DFT results

| compound | space group | case | functional | result |
|---|---|---|---|---|
| SnHf | R-3m, #166 | - | PET-MAD-S 1.6 (machine-learned potential) | energy of formation -0.15 eV/atom |
| InGaAlAs3 | P3m1 | - | DFT (PBE) | bulk modulus 56 GPa |
| In4Sb3As | P3m1, #156 | aluminum-on-indium substitution (AlIn) (site 4 of 4), 1 out of 16 | DFT (PBEsol) | density of states within about 0.4 eV of the Fermi level 0.052 states/eV per atom |
| HfTa2C3 | P-3m1 | neutral Hf vacancy, 24-atom cell | DFT-LDA | density of states within about 0.4 eV of the Fermi level 0.261 states/eV per atom |
| BaSrTi2O6 | Imm2 | - | revPBE | volume 13.3 Å³/atom |
| AlBN2 | - | slab cut parallel to the (11-20) plane, film thickness ~7 Å, {110}-oriented with respect to the parent cubic axes, Sc in place of the outermost Al | optB88-vdW | ionization energy 3.40 eV |
| iron tetraboride | - | slab cut parallel to the (010) plane, approximately 8 Å thick, with Ga on the outermost B sites | DFT (PBE) | density of states within about 0.2 eV of the Fermi level 0.238 states/eV per atom; spin polarisation near the Fermi level -6.86 %; largest spin moment on one atom 0.717 μB |
| LaBa2SbO6(0 1 0) surface | C2/m, #12 | slab thickness = 12.1 Å | PBE+D3(BJ) | electron affinity 2.29 eV |